DFT results

Mn3Co4Pb in P4/mmm, No. 123 by PBEsol → V/N 12.4 Å^3/atom
ZrCuGa in P63/mmc by OFR2 → V/N 16.2 Å^3/atom